| Formula | Space group | Case | Method | Result |
|---|---|---|---|---|
| Mo$_5$CuAl$_2$ | P-4m2 | neutral Mo monovacancy (next to 4 Al, 2 Cu and 8 Mo), 32-atom cell | r2SCAN | density of states within about 0.4 eV of the Fermi energy 0.595 states/eV per atom |
| Ti5Si3N | P63/mcm | neutral N-on-Si antisite, 36-atom cell, from the pure elements | r2SCAN | E$_{form}$ 1.1 eV |
| Fe$_2$Co | P-6m2 | (11-20) facet, 6.1 Å film | HSE06 | density of states within about 0.2 eV of the Fermi energy 0.210 states/eV per atom; spin polarization ratio near the Fermi energy -3.22 %; largest single-site spin moment (m$_{max}$) 3.245 Bohr magnetons |
| Cd2Hg2STe3 | Pmm2 | Se substituting for Te (site 1 of 3), 1 in 12 | r2SCAN | substitutional energy -0.2 eV |